{"formula": "Zn2SnTe4", "sg": "I-42m", "xc": "DFT-r2SCAN", "calculated energy gap [eV]": 0.75}
{"formula": "Ta2Te3", "sg": "C2/m", "case": "-0.5% biaxial strain in the (001) plane", "xc": "rev-vdW-DF2", "calculated energy gap [eV]": 0.00}
{"formula": "Co4 Nb8 Sb3 Sn1", "sg": "Cm", "case": "-3.6% equibiaxial strain in (100), other strain components zero", "xc": "r2SCAN+SOC", "calculated energy gap [eV]": 0.00}
{"formula": "ordered Cd0.5Hg0.5Se0.25Te0.75", "sg": "Fmm2", "xc": "mBJ", "calculated energy gap [eV]": 0.75}
{"formula": "V3Fe2Pt", "sg": "P3m1", "xc": "SCAN", "remark": "doubtful", "calculated energy gap [eV]": 0.00}
{"formula": "Co1 Ni3 Si4 Ta4", "sg": "Pmm2", "xc": "DFT-PBEsol", "calculated energy gap [eV]": 0.00}
{"formula": "In3B2As4Sb", "sg": "Cm", "xc": "DFT-HSE06", "calculated energy gap [eV]": 0.59}
{"formula": "Ga3 Ir1 Pt12", "sg": "P4/mmm", "xc": "DFT-PBEsol", "calculated energy gap [eV]": 0.00}
{"formula": "Cu9 Ni1 Pt2", "sg": "Cmmm", "case": "biaxially strained by +3% in the (001) plane", "xc": "DFT-r2SCAN", "calculated energy gap [eV]": 0.00}
{"formula": "Bi2TeO6", "sg": "Cmce", "case": "-1% biaxial strain in the (100) plane", "xc": "r2SCAN50", "calculated energy gap [eV]": 5.80}
{"formula": "Hf3 Te2", "sg": "I4/mmm", "case": "+1.5% [100] uniaxial strain", "xc": "HSE06+D3(BJ)", "calculated energy gap [eV]": 0.00}
{"formula": "Au1 La2 Li1 O2 S2", "sg": "P-4m2", "xc": "DFT-PBEsol", "calculated energy gap [eV]": 1.45}
{"formula": "Na1 O2 Tb1", "sg": "Imma", "xc": "DFT-HSE06", "calculated energy gap [eV]": 3.08}
{"formula": "ordered In0.875Ga0.125Te0.375Se0.625", "sg": "P3m1", "xc": "PBEsol0", "calculated energy gap [eV]": 1.18}
{"formula": "ordered CuBr0.5I0.5", "case": "two-dimensional (2D) nanosheet", "xc": "HSEsol", "calculated energy gap [eV]": 2.90}
{"formula": "Hf1 O6 Ta1 V2", "sg": "R3", "xc": "DFT-PBEsol", "remark": "not the ground state; doubtful: it relaxed to a cell whose proportions differ from the given one's by over 8%", "calculated energy gap [eV]": 0.00}